DFT results

Compound; System; Method; Remark; Intrinsic coercive field for forward switching, from the steepest slope of the energy path [MV/cm]; Backward-switching intrinsic E_c, from the steepest gradient of the energy–polarization path [MV/cm]
polar orthorhombic (Pca21) Hf0.5Zr0.5O2 with Al on 6.25% of the cation sites and compensating vacancies on 1.56% of the O sites; (001) film at -3% biaxial strain, one quasi-random Hf15Zr15Al2O63 cell, uniform polarization reversal with the polar and spacer layers swapping roles; r2SCAN meta-GGA; "the same calculation in r2SCAN+rVV10 missed its lab check; real films switch at far lower fields"; 9.6; 5.6